First-principles data

At the r2SCAN+rVV10 level, Sr₄SbAsO (I4mm, no. 107) shows an electron density of states mass of 0.34 m_e, an effective density of conduction states at 300 K of 4.9e+18 per cm³, a distance to the next conduction band of 0.44 eV, a hole mass of 0.51 m_e, a hole density of states mass of 1.7 m_e and an effective density of valence states at 300 K of 5.6e+19 per cm³.

According to r2SCAN+rVV10, Sn₄Sb₃Se (Cmmm, no. 65) has a unscreened plasma energy of free electrons of 6.53 eV, a least unscreened plasma energy over polarisations of 6.30 eV, a lowest plasmon of 15.03 eV, a plasmonic quality −ε1/ε2 at 633 nm of 0.64, a sunlight absorbed by an opaque piece of 23 % and a daylight through a 10 nm film of 12 %.

At the r²SCAN level, BaIrZn2Al (P4/mmm) shows an interband ε2 (0.5 eV) of 1.5, an interband ε2 (0.75 eV) of 4.1, an interband ε2 (1 eV) of 5.9, an interband ε2 (1.25 eV) of 2.6, an interband ε2 (1.5 eV) of 2.9 and an interband ε2 (2 eV) of 8.0.

According to r²SCAN, LaPt₂Ga (P6₃/mmc, no. 194) has a nearest neighbours (Pt–Ga) of 2.62 Å and a nearest neighbours (La–Pt) of 3.13 Å.

At the r²SCAN level, Cr2MnRu (P4mm) shows a volume of 13.4 Å³/atom.

According to r²SCAN, TiRhGa5 (P4/mmm) has a bulk modulus of 119 GPa.

At the r²SCAN level, ZrNi₃Si₂ (P6/mmm, no. 191) shows a mean Bader charge (Zr) of 1.67 e, a mean Bader charge (Ni) of -0.59 e and a mean Bader charge (Si) of 0.05 e.

According to HSE, dysprosium(III) selenide (Dy₂Se₃) (Pnma, no. 62) (remark: 4f levels left out) has a computed least direct gap of 0.99 eV.

At the r2SCAN+U level, KNiIrF₆ (Imma, no. 74) shows a mean Bader charge (K) of 0.94 e, a mean Bader charge (Ni) of 1.50 e, a mean Bader charge (Ir) of 1.73 e and a mean Bader charge (F) of -0.69 e.

According to r²SCAN, Ruddlesden–Popper bilayer strontium ruthenate (I4/mmm, no. 139) has a mean Bader charge (Sr) of 1.61 e, a mean Bader charge (Ru) of 1.84 e and a mean Bader charge (O) of -1.22 e.

According to r²SCAN, CoIrPt (I4mm, no. 107) has a mean interband ε2 from 800 to 2500 nm of 79.

According to r²SCAN, AgAu₃ (P6₃/mmc, no. 194) has an interband ε2 (3 eV) of 7.0 and an interband ε2 (5 eV) of 4.3.

At the r²SCAN level, GdTa₃O₉ (P1̄, no. 2) shows a mean Bader charge (Gd) of 2.19 e, a mean Bader charge (Ta) of 3.07 e and a mean Bader charge (O) of -1.27 e.

According to HSE, Ba₂VS₄ (P2₁/m, no. 11) has a computed least direct gap of 1.49 eV.

According to r²SCAN, Ni3In2Sn (P6/mmm) has an interband ε2 (3 eV) of 11 and an interband ε2 (5 eV) of 7.1.

At the r2SCAN+rVV10 level, Ag₂HgGeSe₄ (I4̄2m, no. 121) shows a mean Bader charge (Ag) of 0.33 e, a mean Bader charge (Hg) of 0.45 e, a mean Bader charge (Ge) of 1.03 e and a mean Bader charge (Se) of -0.53 e.

At the r²SCAN level, KLiPuO₃ (P2₁/m, no. 11) shows an electron mass (along b) of 5.5 m_e.

At the r²SCAN level, ScNi₅Al₄ (P4/mmm, no. 123) shows a shear modulus of 65.1 GPa, a Young's modulus of 172 GPa, a Poisson ratio of 0.32, a density of 5.95 g/cm³, a hydrostatic bulk modulus of 160 GPa and a universal anisotropy index of 2.3.

At the r2SCAN+rVV10 level, AsS (P212121) shows a distance to the next valence band of 0.00 eV.

At the r2SCAN+U level, iron(II) tantalate (FeTa₂O₆) (P4₂/mnm, no. 136) shows an electron effective mass of 1.80 m_e.

At the r2SCAN+rVV10 level, KCdUTe3 (P21/m) shows a sizes of spin moments (with spin-orbit coupling, U) of 2.64 μB and a net spin moment (with spin-orbit coupling) of 2.89 μB per formula unit.

According to r²SCAN, LaCu₄Al₆ (P6̄m2, no. 187) has an electrons per atom (filled shells, Al 3p) of 2.3 and a band centre from the Fermi level (filled shells, Al 3p) of -3.97 eV.

At the r2SCAN+U level, MgMnTeO₆ (P3̄1c, no. 163) shows a bulk over shear modulus of 1.73, a longitudinal sound speed of 6.80 km/s, a transverse sound speed of 3.88 km/s, a mean sound speed of 4.32 km/s, a Debye temperature of 582 K and a minimum lattice thermal conductivity of 1.7 W/(m K).

According to r2SCAN+rVV10 shifted to the HSE06 gap, C₁₀H₂₂PPt (P1̄, no. 2) has a refractive index at 589 nm (at 35° from a) of 1.74, a refractive index at 589 nm (at 54° from b) of 1.89 and a refractive index at 589 nm (nearly perpendicular to the ab plane) of 1.89.

At the r²SCAN level, Zr₂PdIn (P4/mmm, no. 123) shows a permittivity at 633 nm (ε1) of -1.3 and a permittivity at 633 nm (ε2) of 16.

At the r²SCAN level, Sc₈Ni₃ (C2/m, no. 12) shows a mean Bader basin volume (Sc) of 14.1 Å³ and a mean Bader basin volume (Ni) of 33.9 Å³.

At the r²SCAN level, Y₂PdAu (P4/mmm, no. 123) shows a states at the Fermi level of 0.67 per eV per atom.

At the r²SCAN level, Na2AgPaS4 (P2/m) shows a computed least direct gap with spin-orbit coupling of 0.62 eV.

At the r2SCAN+U shifted to the HSE06 gap level, BaFeCr2O8 (P-1) shows a computed onset above band gap of 0.03 eV, an onset of direct absorption at 10 per μm of 1.67 eV and an efficiency of an ideal solar cell 0.5 μm thick by direct absorption of 18.1 %.

At the r2SCAN+rVV10 level, Cs₂KUS₄ (P2/m, no. 10) shows an electron effective mass of 24.00 m_e.

At the r²SCAN level, LaRhPd₂Ga₄ (R3̄m, no. 166) shows an elastic constant (C11) of 201 GPa, an elastic constant (C12) of 95.6 GPa, an elastic constant (C13) of 70.8 GPa, an elastic constant (C33) of 139 GPa, an elastic constant (C44) of 51.3 GPa and an elastic constant (C14) of -28.9 GPa.

At the r²SCAN level, Ca₂MgSn₈ (P4/mmm, no. 123) shows a plasma frequency of 5.84 eV, a rms Fermi velocity of 9.03 ×10⁵ m/s, a resistivity times mean free path of 14.2 ×10⁻¹⁶ Ω m², a lowest plasma frequency of 5.37 eV, a highest plasma frequency of 6.06 eV and a resistivity times mean free path along best axis of 13.7 ×10⁻¹⁶ Ω m².